Computed values

Sc6Zn6SnGe2 [C2/m] by r2SCAN meta-GGA => ΔH_f -0.49 eV/atom
LiMg2AlSe4 [#82] by SevenNet-l3i5 (machine-learned potential) => ΔH_f -1.16 eV/atom
Sn4C3O [Cmmm] by HSE06 hybrid DFT (remark: doubtful: it includes the strain energy of another functional's geometry) => ΔH_f 0.82 eV/atom
ZrPt2SSe5 [P3m1] by r2SCAN-L (remark: doubtful: it includes the strain energy of another functional's geometry) => ΔH_f -0.76 eV/atom
NaLaCu2I6 [R-3] by vdW-DF-C09 (remark: doubtful: it relaxed to a cell whose proportions differ from the given one's by over 8%) => ΔH_f -1.26 eV/atom
Nb4MnRu [#59] by PET-OMat-S (machine-learned potential) => ΔH_f -0.12 eV/atom
Ga4GeSb2Se [#121] by TPSS (remark: doubtful: it includes the strain energy of another functional's geometry) => ΔH_f -0.18 eV/atom
Pb5Mg2Se2Te5 [#160] by DFT-LDA (remark: doubtful: it includes the strain energy of another functional's geometry) => ΔH_f -0.58 eV/atom
Na4Li4HfZrO8 [#2] by DFT (PBEsol) => ΔH_f -2.40 eV/atom
Cu2RhCl6 [R-3] by r2SCAN+D3(BJ) => ΔH_f -0.75 eV/atom
Ru4Ir5 [#139] by r2SCAN+rVV10 => ΔH_f -0.03 eV/atom
WMo2TaO8 [#10] by r2SCAN meta-GGA => ΔH_f -2.24 eV/atom
HfSn2S6 [#12] by r2SCAN+D3(BJ) => ΔH_f -0.98 eV/atom
GaVO4 [P2/c] by WC (remark: doubtful: it includes the strain energy of another functional's geometry) => ΔH_f -2.09 eV/atom
Ba2ScBiPb2O9 [#65] by DFT (PBEsol) => ΔH_f -1.92 eV/atom
Y3AsS [#11] by DFT (PBEsol) => ΔH_f -1.46 eV/atom
Fe2Ni5Zn [#139] by DFT-LDA (remark: doubtful: it includes the strain energy of another functional's geometry) => ΔH_f -0.08 eV/atom
Ag2CdSiS3Te [Cm] by r2SCAN meta-GGA => ΔH_f -0.46 eV/atom
W2Mo2SeTe7 [Cm] by r2SCAN+rVV10 => ΔH_f -0.24 eV/atom
Ca3BiO6 [#148] by BLYP => ΔH_f -2.27 eV/atom
Sb4S3 [R-3m] by DFT-LDA => ΔH_f -0.26 eV/atom
CuTl5 [#123] by SevenNet-0 (machine-learned potential) => ΔH_f 0.11 eV/atom
Cd2GeSe4 [Aem2] by DFT-LDA (remark: doubtful: it includes the strain energy of another functional's geometry) => ΔH_f -0.32 eV/atom
PbNa2GeO4 [#23] by HSE06 hybrid DFT => ΔH_f -1.58 eV/atom
LuNiAl2 [#63] by DFT (PBEsol) => ΔH_f -0.65 eV/atom
VSnS3Se [#6] by r2SCAN+rVV10 => ΔH_f -0.71 eV/atom
NaTl2TaSe4 [#121] by PET-OMat-S (machine-learned potential) => ΔH_f -0.73 eV/atom
MgLaAgSn2 [#119] by r2SCAN-L => ΔH_f -0.46 eV/atom
Al3RhCo4Ir4 [#10] by r2SCAN meta-GGA => ΔH_f -0.38 eV/atom
Ir4Cu3Al [#139] by LAK (remark: doubtful: it includes the strain energy of another functional's geometry) => ΔH_f -0.08 eV/atom
K2PdHg2Cl8 [#12] by HSE06 hybrid DFT (remark: doubtful: it includes the strain energy of another functional's geometry) => ΔH_f -1.17 eV/atom
ordered MgS0.6Te0.4 [#71] by r2SCAN+rVV10 => ΔH_f -1.38 eV/atom